Simulation summary

| compound | space group | system | functional | remark | result |
|---|---|---|---|---|---|
| AuSnSb | P213 | - | sX-LDA | doubtful | density of states within about 0.4 eV of the Fermi level 0.383 states/eV per atom |
| Lu₂ZrN₃ | No. 164 | - | r2SCAN+SOC | - | density of states within about 0.4 eV of the Fermi level 0.172 states/eV per atom |
| tantalum hemicarbide | No. 227 | - | HSE06 | - | density of states within about 0.4 eV of the Fermi level 0.594 states/eV per atom |
| BaCaIn2N2 | Imma | on the lattice of BaSrIn2N2 | WC | - | density of states within about 0.4 eV of the Fermi level 0.210 states/eV per atom |
| Ba₂Au₂Sn | No. 12 | - | LDA | - | density of states within about 0.4 eV of the Fermi level 0.463 states/eV per atom |
| CaLa₂Pt₃ | No. 123 | - | r2SCAN | - | density of states within about 0.4 eV of the Fermi level 0.491 states/eV per atom; highest zone-centre vibration of the computed cell 210.3 cm⁻¹ |
| Pb₇Ge₉ | No. 156 | - | HSE06 | - | density of states within about 0.4 eV of the Fermi level 0.182 states/eV per atom |
| Pd₁₀MgZn | No. 12 | - | r2SCAN+SOC | - | density of states within about 0.4 eV of the Fermi level 1.057 states/eV per atom |
| LuSc₃Hf₂C₄ | No. 5 | - | PBEsol | - | density of states within about 0.4 eV of the Fermi level 0.444 states/eV per atom; shear modulus (Hill average) 98.10 GPa; Young's modulus (Hill average) 237.4 GPa; highest zone-centre vibration of the computed cell 622.3 cm⁻¹; energy of mixing from Sc2HfC2 and Lu2HfC2 in the Immm structure 5.105 meV/atom; Poisson's ratio (Hill average) 0.210 |
| ZrReSn₂S₈ | No. 12 | - | HSE12s+SOC | - | density of states within about 0.4 eV of the Fermi level 0.255 states/eV per atom |
| SbN₂SeS | No. 12 | - | LDA | - | density of states within about 0.4 eV of the Fermi level 0.317 states/eV per atom; shear modulus (Hill average) 8.36 GPa; Young's modulus (Hill average) 21.82 GPa; highest zone-centre vibration of the computed cell 2362 cm⁻¹; energy of mixing from SbN2Se2 and SbN2S2 in the C2/m structure 0.488 meV/atom; Poisson's ratio (Hill average) 0.306 |
| CaYZn | Cm | - | r2SCAN | - | density of states within about 0.4 eV of the Fermi level 0.839 states/eV per atom; highest zone-centre vibration of the computed cell 196.4 cm⁻¹ |
| Hf₂PdAu₃ | No. 99 | - | r2SCAN | - | density of states within about 0.4 eV of the Fermi level 0.280 states/eV per atom; highest zone-centre vibration of the computed cell 166.0 cm⁻¹ |
| BaTeSe₂ | No. 99 | - | HSE06 | - | density of states within about 0.4 eV of the Fermi level 0.124 states/eV per atom |
| ScInGeAl | No. 2 | - | PBEsol | - | density of states within about 0.4 eV of the Fermi level 0.401 states/eV per atom; highest zone-centre vibration of the computed cell 275.3 cm⁻¹ |
| MoRh₂Si | No. 123 | - | PBEsol | - | density of states within about 0.4 eV of the Fermi level 0.646 states/eV per atom; highest zone-centre vibration of the computed cell 386.3 cm⁻¹ |
| AuPdSn | No. 44 | - | HSE06 | doubtful: it relaxed to a cell whose proportions differ from the given one's by over 8% | density of states within about 0.4 eV of the Fermi level 0.327 states/eV per atom; highest zone-centre vibration of the computed cell 182.2 cm⁻¹ |
| Ru₆Zn₄SiGe | No. 12 | - | HSE06 | - | density of states within about 0.4 eV of the Fermi level 0.714 states/eV per atom; shear modulus (Hill average) 94.52 GPa; Young's modulus (Hill average) 247.0 GPa; highest zone-centre vibration of the computed cell 379.4 cm⁻¹; energy of mixing from Ru3Zn2Si and Ru3Zn2Ge in the Cmmm structure 1.851 meV/atom; Poisson's ratio (Hill average) 0.307 |
| Nb2Co2NiAl | P2/m | - | PBEsol | - | density of states within about 0.4 eV of the Fermi level 0.869 states/eV per atom; highest zone-centre vibration of the computed cell 416.4 cm⁻¹ |
| TaNbPt2Pd8 | C2/m | +4.5% uniaxial strain along [100], other dimensions held | vdW-DF-cx | - | density of states within about 0.4 eV of the Fermi level 0.646 states/eV per atom |
| In4AuSb5 | Imm2 | - | LDA | - | density of states within about 0.4 eV of the Fermi level 0.423 states/eV per atom |
| Sr3LaO4 | C2/m | - | AM05 | - | density of states within about 0.4 eV of the Fermi level 0.225 states/eV per atom |
| Sr₃LaFe₄C₄ | No. 107 | - | r2SCAN | - | density of states within about 0.4 eV of the Fermi level 0.716 states/eV per atom; shear modulus (Hill average) 30.78 GPa; Young's modulus (Hill average) 80.04 GPa; elastic constant C11 208.9 GPa; elastic constant C12 21.52 GPa; elastic constant C13 23.68 GPa |
| Ni5PtB6 | Cm | - | r2SCAN+rVV10 | - | density of states within about 0.4 eV of the Fermi level 0.272 states/eV per atom; energy of mixing from PtB and NiB in the R-3m structure -7.311 meV/atom |